Simulation summary

According to LAK on r²SCAN geometries, a Ga atom (bonded to 4 O; 3.96 Å from the defect) at an O vacancy holding one H (charge -1; as H on metal; the missing O was bonded to 1 In and 3 Zn; nearest metals Zn at 1.7 Å, Zn at 1.9 Å, Zn at 2.6 Å, In at 3.1 Å and Ga at 3.3 Å) in amorphous InGaZnO4 (remark: such values missed their lab check; a learned potential made the glass; metals trap two of the electrons, and in HSE06 such forms are almost never as stable as charge +1) has a ⁷¹Ga C_Q of -19.7 MHz.